Simulation summary

* TiSn₂S₄Se₂ (P3m1, no. 156): PET-MAD-S 1.6+D3(BJ) (machine-learned potential) lowest zone-center optical phonon frequency (negative if imaginary) 22.02 cm⁻¹
* TiYNO₂ (I2₁2₁2₁, no. 24): GGA-PBEsol lowest zone-center optical phonon frequency (negative if imaginary) 34.15 cm⁻¹, mean clamped-ion dielectric constant 8.120, mean long-wavelength refractive index 2.850
* PtTa₂ (I4/mmm, no. 139): PET-OMat-S (machine-learned potential) lowest zone-center optical phonon frequency (negative if imaginary) 87.94 cm⁻¹
* In₂Mn₆N (P4/mmm, no. 123): PET-OMat-S (machine-learned potential) lowest zone-center optical phonon frequency (negative if imaginary) 105.5 cm⁻¹
* Al₂FeMn₄O (P-3m1, no. 164): SevenNet-l3i5 (machine-learned potential) (remark: doubtful: it relaxed to a cell whose proportions differ from the given one's by over 8%) lowest zone-center optical phonon frequency (negative if imaginary) 83.45 cm⁻¹
* C₆F₈O₄ (P-1, no. 2), at 1.5 gigapascals: r2SCAN+D3(BJ) lowest zone-center optical phonon frequency (negative if imaginary) 63.51 cm⁻¹
* Sn₂Al₄FeSc₂ (I4/mmm, no. 139): SevenNet-l3i5 (machine-learned potential) lowest zone-center optical phonon frequency (negative if imaginary) 49.87 cm⁻¹
* cubic Laves phase Co₂Y (Fd-3m, no. 227): r2SCAN meta-GGA lowest zone-center optical phonon frequency (negative if imaginary) 124.2 cm⁻¹
* CdPbTe₂ (P3m1, no. 156): GGA-PBEsol lowest zone-center optical phonon frequency (negative if imaginary) 13.03 cm⁻¹
* Ca₈Te₃SeF₈ (C2/m, no. 12): SevenNet-0 (machine-learned potential) lowest zone-center optical phonon frequency (negative if imaginary) 20.06 cm⁻¹
* VCo4Ge6 (I-42m): PET-OMat-S (machine-learned potential) lowest zone-center optical phonon frequency (negative if imaginary) 80.36 cm⁻¹
* Pt2NiSn (P4/mmm): GAM lowest zone-center optical phonon frequency (negative if imaginary) 106.0 cm⁻¹
* Hg5ZnS3Se3 (P3m1): PET-OMat-S (machine-learned potential) lowest zone-center optical phonon frequency (negative if imaginary) 18.01 cm⁻¹
* Sr₆N₂BiP (Fm-3m, no. 225): PET-OMAD-S+D3(BJ) (machine-learned potential) lowest zone-center optical phonon frequency (negative if imaginary) -53.58 cm⁻¹
* Y₄CGe₂ (I4/mmm, no. 139): SevenNet-l3i5 (machine-learned potential) lowest zone-center optical phonon frequency (negative if imaginary) -111.2 cm⁻¹
* Ta3Hg (Pm-3n): GGA-PBEsol lowest zone-center optical phonon frequency (negative if imaginary) 63.26 cm⁻¹